[PBE0-D3(BJ)//ωB97X-D3(BJ)] reactant complex of the gas-phase reaction Mo(MeCp)(CO)(NO) + Si(OH)(NH2)3 → MoH(OSi(NH2)3)(MeCp)(CO)(NO), singlet; second reactant: a molecular model of a silanol on nitride; surface modeled: silicon nitride (remark: not checked against measurements): enthalpy relative to the separated reactants at 298 K = -162.7 kJ mol⁻¹
[r2SCAN] ordered Hf0.5Zr0.5O2 (space group Pc), Al-H pair (Al(Zr)–H(i)), ordered phase of the alloy, minimum-energy defect configuration at each q (remark: not checked against measurements): lowest of the three principal elastic dipole components, charge -2, Fermi level pinned to the VBM (positive = lattice dilation) = -4.8 eV, intermediate principal double-force moment of the defect (elastic dipole, positive = expansive), charge -2, Fermi level at the top of the valence band = -2.2 eV, largest elastic dipole eigenvalue at charge -2, Fermi energy at the valence-band maximum (positive if the lattice expands) = 11.4 eV
[B2GP-PLYP-D3(BJ)//ωB97X-D3(BJ)] gas-phase dissociative electron attachment e⁻ + BF3(OMe2) → BF2(OMe2)⁻ (as loosely held pieces) + F (remark: not checked against measurements): thermochemical reaction threshold ΔE(0 K) = 6.58 eV
[RPBE//rev-vdW-DF2] the reaction MoCl4* + Zn* → MoCl3* + ZnCl* on Mo(110) (remark: only an estimate, as no saddle converged): energy barrier measured from the isolated adsorbed reactants = 0.76 eV
[scalar-relativistic r2SCAN] free pair of neutral carbon and nitrogen atoms, lowest electronic state found, relative to the separated-atom limit (remark: not checked against measurements): E_int at R = 0.6 Å = 67.63 eV, E_int at R = 0.7 Å = 30.28 eV, E_int at R = 0.8 Å = 9.931 eV, E_int at R = 0.9 Å = -0.599 eV, E_int at R = 1 Å = -5.590 eV
[PBE0-D3(BJ) on r2SCAN+rVV10 geometries] organosilicate glass (SiCOH) with one methyl group to each Si (modelled as Si22C22O33H66), one triplet O2 molecule, at one cell's lowest site, centred 2.71 Å from the nearest atom of the undisturbed glass, closest contact O to H 2.53 Å (remark: not checked against measurements; the glass is a bond-switching model; the search can miss sites where the gas takes an electron or reacts): solution energy (relative to the free gas, negative if bound) = -0.16 eV
[PBEsol ΔSCF on HSE06 geometries] HfSiO4/Si(001) stack, O atom (bonded to 2 Si at 1.64 Å with an angle of 144°; 4.1 Å from the defect's centre; 0.1 Å into the Si from the interface) at a Si dangling bond (backed by three Si) (charge 0; spin moment 1 μB; 0.6 Å into the Si from the interface) in a stack (remark: atoms' shifts narrowly missed their lab check; one small model of the interface; the mean of any spin-split line): O 1s core-level shift relative to the same atom in the defect-free structure = 0.01 eV
[a collision-limit estimate on ωB97M-V//PBE0-D3(BJ)] gas-phase reaction GeH2(C2H4) → GeH2 + C2H4 (remark: not checked against measurements): upper bound on log10(k∞/s⁻¹) at 200 °C = 10.0, upper bound on log10(k∞/s⁻¹) at 300 °C = 11.2, upper bound on log10(k∞/s⁻¹) at 400 °C = 12.0
[r2SCAN+rVV10] atomic Cl adsorbate on non-crystalline InGaZnO4 with 6.9 OH per nm², 0.86/nm² coverage (remark: one small patch, and a learned potential made the glass; the surface is metastable, as it has a lower form): Bader net charge on the adsorbed molecule or its fragments = -0.67 e, shift in the local vacuum level above the surface upon adsorption = 0.19 eV, unsigned net spin moment of the adsorbate by Hirshfeld population analysis = 0.00 Bohr magnetons
[r2SCAN-D4//ωB97X-D3(BJ)] gaseous ZrMeCl, name: chloro(methyl)zirconium (remark: not checked against measurements; a ground state's spin is unsure): adiabatic ionization energy = 6.65 eV, vertical first electron affinity = 0.81 eV, electron affinity (adiabatic) = 0.91 eV
[PBEsol] Co substituting for Si at the asymmetric 61.9° grain boundary (1 -5 5)/(-7 -1 1) (Σ17) in fluorite CoSi2, antisite coverage 1.98 atoms/nm², most stable arrangement identified (remark: not checked against measurements; may depend on the cell's size): mean energy change per antisite atom on segregation from a substitutional site in bulk CoSi2 (negative if bound) = -1.88 eV
[HSE06 on r2SCAN geometries] a-In–Ga–Zn–O with cation ratio In:Ga:Zn = 1:3:6, metal with a share of the trapped electrons at interstitial H (charge -1; with two electrons trapped on metals) (remark: such values missed their lab check; a learned potential made the glass; some sites may ionize in a larger cell; some sites include a lasting rearrangement of the glass; most sites are probably less stable than at charge +1): arithmetic mean of the unsigned ⁶⁷Zn quadrupole couplings C_Q (eQV_zz/h) at 10 such zinc sites = 22.0 MHz, smallest absolute ⁶⁷Zn quadrupole coupling constant C_Q among 10 sites occupied by Zn = 12.8 MHz, ⁶⁷Zn C_Q magnitude (max of 10 Zn sites) = 42.4 MHz, 1σ scatter of absolute ⁶⁷Zn C_Q values over 10 sites occupied by Zn = 9.1 MHz
[LAK on r2SCAN geometries] a-In–Ga–Zn–O with cation ratio In:Ga:Zn = 2:1:1, O atom (bonded to 3 In at 2.05 to 2.13 Å), quenched sample no. 6, free of defects (remark: such values missed their lab check; a learned potential made the glass): nuclear quadrupole coupling constant C_Q of ¹⁷O = 4.26 MHz
[r2SCAN] interstitial H near the interface of nitrided SiO2 on 4H-SiC(11-20), z = 1.5 Å into a-SiO2 (z = 0 at interface 2), nearest bonded atoms 1 N at q = +1 and 1 Si at q = -1 (remark: one site in one model; its depth differs with its charge; the same calculation in HSE06 missed its lab check): Fermi level above the 4H-SiC VBM at which charge states +1 and -1 have equal formation energy = 2.09 eV
[ωB97X-D3(BJ)] initial complex formed between MoOCl4 and CH3OH in the gas phase before protolytic cleavage to MoO(CH3O)Cl3 and HCl, multiplicity = 1: molar entropy at 298 K and 1 bar referenced to the isolated reactants = -146.5 J/(mol K), q_Hirshfeld (first reactant fragment) = -0.13 e
[scalar-relativistic r2SCAN] free pair of neutral arsenic and tellurium atoms, lowest-energy electronic state found: energy spacing of the two most stable electronic configurations identified at an interatomic distance of 0.8 Å = 0.31 eV, energy spacing of the two most stable electronic configurations identified at an interatomic distance of 0.9 Å = 0.85 eV
[HSE06-D3(BJ)//r2SCAN+rVV10] (10-14) facet of MgCl2, reaction Mg(NH2)* + Cl* + NH3(g) → Mg(NH2)2* + HCl(g) at a top Mg atom (originally bonded to 5 Cl), simulation cell with a 1.56 nm² cross-section parallel to the surface (remark: not checked against measurements): reaction energy for uptake of the ligand = 1.10 eV
[PBE0-D3(BJ)//ωB97X-D3(BJ)] electron-impact ion-pair formation from gas-phase TiCl4(CO) giving TiCl3(CO)⁺ and Cl⁻ (remark: not checked against measurements): thermochemical reaction threshold ΔE(0 K) = 7.89 eV
[r2SCAN] low quartz (silicon(IV) oxide), C-Sn pair (C(Si)–Sn(Si)), charge 0, C1 symmetry, local vibrational mode: the 2nd highest of 5, in a phonon gap (remark: the structure may be metastable in r2SCAN): fraction of the mode's kinetic energy localized on the defect's C atom = 0.36, fraction of the mode's kinetic energy on a nearby O atom (larger contribution of 2 such atoms) = 0.16, mode kinetic energy fraction on O at 1.39 Å from the defect C atom (higher value of 2 such neighbors) = 0.07, fraction of the mode's kinetic energy on a nearby Si atom = 0.06, mode kinetic energy fraction on O at 1.39 Å from the defect C atom (lower value of 2 such neighbors) = 0.04, modal KE fraction (nearby O, lower value of 2) = 0.03
[PBEsol ΔSCF on HSE06 geometries] SiO2 on Si(001) (model 2), Si atom (bonded to 4 Si at 2.32 to 2.38 Å; 2.5 Å from the defect's centre; 1.4 Å into the Si from the interface) at an O vacancy with added H (charge -1; 1.1 Å into the Si from the interface) in a stack (remark: atoms' shifts narrowly missed their lab check; one small model of the interface; the passivant doesn't stay bonded at the defect; the frozen core made Si's shifts 12% too large in test molecules): binding-energy shift of the Si 2p photoemission line from its mean position in the defect-free Si interior = -0.53 eV, ΔE_init(Si 2p) relative to the mean binding energy inside the defect-free Si = -0.65 eV, Si 2p XPS shift, screening part (ref. average peak position inside defect-free silicon) = 0.12 eV
[ωB97M-V/SMD//B3LYP-D4 with no outer waters] aqueous [Ni(CH2N5)2(H2O)4], octahedral, triplet, ligand bound by 2 ring N; ligand, in any protonation state: 5-aminotetrazolate: IAO-derived charge on the nickel atom = 1.35 e, mean intrinsic atomic orbital charge per 5-aminotetrazolate ligand = -0.79 e, mean net charge per inner-sphere water molecule in the intrinsic atomic orbital basis = 0.06 e, most positive H atomic charge (IAO) = 0.431 e, Ni atomic spin density = 1.75
[HSE06-D3//r2SCAN+rVV10] SiMe3(NHSiMe3) adsorbed on amorphous Si2N2O with 1.7 NH2, 3.4 OH and 3.4 NH per nm², undissociated, 0.85 molecules/nm² (remark: not checked against measurements; one small patch, and a learned potential made the glass; the surface is metastable, as it has a lower form): adsorbate binding energy E_b (more negative = stronger binding) = -1.01 eV
[ωB97X-D3(BJ)] gaseous Zr(OMe)4(OH2)⁺, doublet, cation of: aquatetramethoxozirconium: maximum Hirshfeld α − β electron population of a single OMe ligand = 0.95, Hirshfeld spin population on the aqua ligand = 0.0
[LAK ΔSCF on r2SCAN geometries] a-In–Ga–Zn–O with cation ratio In:Ga:Zn = 3:1:1, O atom (neighbours Zn at 1.99 Å (which has 4 O), In at 2.12 Å (6 O), In at 2.16 Å (5 O), In at 2.34 Å (5 O); 2.47 Å from the defect) at interstitial H (charge -1; as H on metal; nearest metals In at 1.9 Å, In at 2.1 Å, In at 2.9 Å, In at 3.2 Å and In at 3.7 Å) (remark: not checked against measurements; a learned potential made the glass; usually not the lowest form at this charge; includes a lasting rearrangement of the glass; without the cell's charged background, about 0.2 eV higher per unit of positive charge): O 1s core-level shift (CLS) from the mean O binding energy in the pristine film = -0.55 eV
[ωB97M(2) with measured sublimation enthalpies] reaction Ru(acac)2(CO)2(g) + 1/3 CH3CH(CH3)OH(g) → Ru(s) + Hacac(g) + 1/3 CH3C(CH3)O(g) + 10/3 CH2CO(g) + 1/3 CO2(g), Hacac: acetylacetone (enol), acac: acetylacetonate (remark: the same calculation in ωB97M-V missed its lab check): reaction enthalpy ΔH at T = 298 K = 4.81 eV
[B2GP-PLYP-D3(BJ)//ωB97X-D3(BJ)] gaseous SiMe2Cl2, name: dichlorodimethylsilane (remark: not checked against measurements; the ion is at best metastable): anion vertical electron detachment energy (VEDE) = 2.12 eV
[HSE06 on r2SCAN geometries] amorphous In-Ga-Zn oxide (In:Ga:Zn = 1:2:1), In atom (bonded to 5 O; 3.86 Å from the defect) at an O vacancy holding one H (charge -1; as H on metal; the missing O was bonded to 1 In, 1 Ga and 1 Zn; nearest metals In at 2.0 Å, Zn at 2.1 Å, Ga at 2.6 Å, Ga at 3.2 Å and Zn at 3.5 Å) (remark: such values missed their lab check, which had only other elements; a learned potential made the glass; metals trap two of the electrons, and in HSE06 such forms are almost never as stable as charge +1; includes a lasting rearrangement of the glass; the sign means little, as η is near 1): ¹¹⁵In NQCC (C_Q) = 250 MHz
[a collision-limit estimate on PBE0-D3(BJ)] the gas-phase reaction Ti(OMe)3(OtBu) → Ti(OMe)3 + OtBu (remark: not checked against measurements): upper bound on log10(k∞/s⁻¹) at 200 °C = -21.3, upper bound on log10(k∞/s⁻¹) at 300 °C = -13.9, upper bound on log10(k∞/s⁻¹) at 400 °C = -8.6
[ωB97M-V without VV10//ωB97X-D3(BJ)] gaseous Sn(OH)3, name: trihydroxotin (remark: not checked against measurements): electronic contribution to the mean static polarizability = 8.16 Å3
[PBEsol ΔSCF on r2SCAN+rVV10 geometries] Ir(111) (clean surface), Cl atom (bonded to Zr, and to Ir of the surface; one of 3 alike) of intact adsorbed ZrCl4, adsorption density 0.98 nm⁻² (remark: its lab check passed, but had no case like this): Cl 2p3/2 XPS peak position on a Fermi-referenced binding-energy scale calibrated with one measured line = 198.34 eV
[PBEsol ΔSCF on r2SCAN+rVV10 geometries] distorted, bare (100) slab of cubic TaN, surface Ta atom (bonded to 3 N, and to N of the adsorbate; level with the adsorbate-free surface's top heavy atom) beside reacted NF3 (split into N (on Ta) and 3 × F (on Ta)), adsorption density 0.65 nm⁻² (remark: its lab check passed, but had no case like this; the thin slab distorts; the surface is metastable, as it has a lower form; the slab is probably too thin, so it may be 0.4 eV off; its calibration, in a metal, may not carry over; other products may be lower): Ta 4f7/2 XPS peak position on a Fermi-referenced binding-energy scale calibrated with one measured line = 23.41 eV
[B3LYP-D4/C-PCM with no outer waters] neutral complex [Cu(C4H4O5)(H2O)5] in water, octahedral, doublet, ligand bound by 1 carboxyl O, protonated at alcohol O; ligand, in any protonation state: L-malate: Cu–O(carboxyl) distance = 1.962 Å, shortest bond distance between copper and an aqua ligand = 2.025 Å, length of the longest copper–water bond = 2.384 Å